Calculated properties

We ran transition-state theory on rev-vdW-DF2//r2SCAN+rVV10 on H2O adsorbed on a full inhibitor layer of 1,2,4-triazole (bound by triazole + OH* → C2H2N3* + H2O; 3.4 per nm²) on a-SiO2 slab with 4.1 surface OH per nm² (1.45 nm² surface unit cell) (remark: r2SCAN+rVV10 missed its lab check on layers' densities and losses; one patch of a glass that a learned potential made; the slab has a lower form) and found that its Arrhenius activation energy of molecular desorption (250 °C) is 0.53 eV, its log10 of the rate constant of molecular desorption in s⁻¹ (150 °C) is 10.8, its log10 of the rate constant of molecular desorption in s⁻¹ (250 °C) is 12.0 and its log10 of the rate constant of molecular desorption in s⁻¹ (350 °C) is 12.8.

When AlCl3 adsorbed on a full inhibitor layer of aniline (bound by aniline → C6H6N* + ½ H2; 1.9 per nm²), less one molecule per cell, on pristine Ru(0001) (1.57 nm² surface unit cell) is calculated with transition-state theory on r2SCAN+rVV10 (remark: not checked against measurements; with estimated vibrations), the Arrhenius activation energy of molecular desorption (250 °C) is 2.77 eV, the log10 of the prefactor of molecular desorption in s⁻¹ (250 °C) is 17.1, the log10 of the rate constant of molecular desorption in s⁻¹ (150 °C) is -15.9, the log10 of the rate constant of molecular desorption in s⁻¹ (250 °C) is -9.6 and the log10 of the rate constant of molecular desorption in s⁻¹ (350 °C) is -5.3.